DFT results

Q: What does r2SCAN give for interstitial H at the Σ3 (111)[1-10] symmetric tilt grain boundary in CsCl-type RuAl (most stable interstitial site, one solute atom per 0.62 nm²) (remark: not checked against measurements)?
A: The segregation energy referenced to an interstitial site in bulk RuAl (negative values favor segregation) is -0.05 eV.

Task: estimate the ωB97M-V//ωB97X-D3(BJ) result for the gas-phase dissociative electron attachment e⁻ + SeH(SiH3) → SeH + SiH3⁻ (remark: not checked against measurements).
Answer: minimum energy thermochemically required for the reaction at 0 K 1.76 eV

Task: estimate the rev-vdW-DF2 result for Cl-precovered Mo(110) (5.3 Cl per nm²) with adsorbed H₂ (in-plane cell area 1.12 nm²) (remark: this method missed its lab check on clean surfaces; it may split as it lands).
Answer: adsorption energy penalty vs. the clean surface (positive = weaker binding) 0.26 eV

Q: What does r2SCAN-D4//ωB97X-D3(BJ) give for the gas-phase dissociation SiCp → Si + Cp (remark: not checked against measurements)?
A: The dissociation energy at 0 K is 3.05 eV.

Q: What does r2SCAN+rVV10//rev-vdW-DF2 give for RuO(OH) adsorbed on Ru(0001) (remark: the same calculation in rev-vdW-DF2 missed its lab check)?
A: The ΔEf (vs. Ru(s), H₂O(g), H₂(g)) is 0.33 eV.

Task: estimate the transition-state theory on rev-vdW-DF2//r2SCAN+rVV10 result for the reaction C5H7O2* + H2O → Hacac + OH* at a full inhibitor layer of acetylacetone (enol) (bound by Hacac → C5H7O2* + ½ H2; 3.4 per nm²) on bare TiN(100) (1.78 nm² cell, gas at 10 Pa) (remark: r2SCAN+rVV10 missed its lab check on layers' densities and losses; no saddle was found).
Answer: log10 of net reaction events per site per second at 150 °C, disregarding competing reactions -0.4, log10 of net reaction events per site per second at 250 °C, disregarding competing reactions 1.0, log10 of net reaction events per site per second at 350 °C, disregarding competing reactions 1.4 and log10 of net reaction events per site per second at 450 °C, disregarding competing reactions 1.5

Task: estimate the rev-vdW-DF2 result for SiHCl/Ir(111) (remark: this method missed its lab check).
Answer: reaction energy to form it from the gases SiH₄, HCl and H₂ -2.83 eV

Task: estimate the r2SCAN+rVV10 with PBEsol's Born charges and ε∞ result for TiO₂ in the rutile structure with Si occupying 1 of the Ti sites in 8 formula units ((110) film clamped to the lattice of RuO2, space group P1, the ideal rutile cell's axes a ≤ b, single domain at 0 K and fixed strain) (remark: this method missed its lab check; a very soft mode makes the permittivity uncertain normal to the film; for one orientation of the dopants; the cell is polar, so this may be a frozen ferroelectric's response; undoped rutile TiO2 comes out much too soft).
Answer: static relative permittivity εr (lowest principal value) 107, middle eigenvalue of ε_static 158 and maximum principal static relative permittivity 318